| Formula | Symmetry | System | Theory | Remark | Result |
|---|---|---|---|---|---|
| SnSSe | P63mc | neutral S interstitial, under +1.6% of biaxial strain in the (0001) plane (on the ordered crystal's own axes), 24-atom cell | PBE+D3(BJ) | - | calculated E_LUMO − E_HOMO 0.000 eV |
| α-Sn | Fd-3m, no. 227 | (001)-oriented surface, 5.0 Å film, hydrogen-capped | PBE | - | γ (relative to bulk and molecular H2) 0.625 J/m² |
| MoSSe | P-6m2 | neutral S vacancy, 24-atom cell | optB88-vdW | - | calculated E_LUMO − E_HOMO 0.039 eV |
| HfO8Ti3 | I-42m, no. 121 | - | MS2 | doubtful: it includes the strain energy of another functional's geometry | ΔE_mix vs. P42/nmc HfO2 and P42/nmc TiO2 -9.876 meV atom⁻¹ |
| CoCu3 | R-3m, no. 166 | - | PBEsol | without LO-TO splitting | maximum zone-center phonon frequency (no LO-TO splitting) 278 cm-1 |
| WVS4 | Pmmn | sheet, 2 layers | optB88-vdW | - | energy of cleavage 0.54 J/m² |
| NbSbTe4 | P2/m, no. 10 | rhenium replacing niobium (ReNb), 1 in 4 | PBE | doubtful: it includes the strain energy of another functional's geometry | substitution energy 2.09 eV |
| AgCo4CuNa2O8 | P-1, no. 2 | - | PET-OMAD-S (machine-learned potential) | - | transverse acoustic velocity v_T in polycrystalline form 2.713 km/s; Debye temperature from elastic wave velocities 427.2 K |